First-principles data

| formula | symmetry | case | method | remark | result |
|---|---|---|---|---|---|
| K2CN2 | C2/m | - | PBEsol | - | mean electron mass 0.72 electron masses |
| Hf3Si3N8 | R3 | ε_biax = +1.5% in the (0001) plane | AM05 | - | calculated band gap 2.68 eV |
| TaNb2MoS8 | Pmm2 | under uniaxial strain of +1% in the [100] direction, other dimensions fixed | rev-vdW-DF2 | - | density of states within about 0.4 eV of the Fermi level 0.597 states/eV per atom; energy relative to the unstrained cell 0.993 meV/atom; uniaxial stress, positive in tension 1.829 GPa |
| Cs2K2Zn4Sb3P | Cm | +2.4% uniaxial strain along [001] | HSE12 | - | calculated smallest direct gap 0.900 eV |
| BaHgPb | P63/mmc | - | SCAN | doubtful: it includes the strain energy of another functional's geometry | energy of formation -0.70 eV per atom |
| ScTaO4 | Cmmm | uniaxial strain ∥ [010]: +1% | B3LYP | - | calculated band gap 4.10 eV |
| Ba2LaNbO6 | C2/m | - | vdW-DF2 | - | calculated band gap 3.07 eV |
| Sc10Sb3P5Te2 | Amm2 | - | MACE-MPA-0 (machine-learned potential) | without LO-TO splitting | top optical phonon 334 cm⁻¹ |
| CaGa2Sb | P4/mmm | - | r²SCAN | - | density 5.449 g/cm³; mean distance from the Ga site to its 12 nearest neighbours 3.190 Å |
| Ti5Mo4Co | P4/mmm | - | r²SCAN+rVV10 | - | energy of formation -0.10 eV per atom |
| V6CO2 | P-31m | - | PBEsol | without LO-TO splitting | top optical phonon 758 cm⁻¹ |
| ScPtNiCu | Pmmm | - | PBEsol | - | density of states within about 0.2 eV of the Fermi level 0.241 states/eV per atom; mean Fermi velocity 3.730 10⁵ m/s |